DFT results

Zr3VF15 (R-3c) was studied in r²SCAN+U, where its dNN(V–F) equals 1.96 Å and its dNN(Zr–F) equals 2.07 Å. Within DFT (r2SCAN), Y2ZnInAl (P21/m, No. 11) is found to have a magnetic moment of 0.12 μB/atom.